- bare W(110) versus amorphous Si$_3$N$_4$ with surface densities of 4.3 nm⁻² NH$_2$ and 4.3 nm⁻² NH, initial uptake of (cyclopentadienyl)tris(dimethylamido)hafnium with no inhibitor, precursor pressure of 10 Pa: transition-state theory on optB88-vdW//r2SCAN+rVV10 (no better than guessing on published processes) (remark: r2SCAN+rVV10 missed its lab check on sticking probabilities; first steps on ideal surfaces, not a film's selectivity; one patch of a glass that a learned potential made; the slab has a lower form; this approach missed its lab check on selectivity; uptake on Si3N4 may be too low; uptake on W(110) may be too high) log10[uptake rate on W(110) / uptake rate on Si$_3$N$_4$] at 150 °C 1.1, log10[uptake rate on W(110) / uptake rate on Si$_3$N$_4$] at 250 °C 2.4, log10[uptake rate on W(110) / uptake rate on Si$_3$N$_4$] at 350 °C 3.3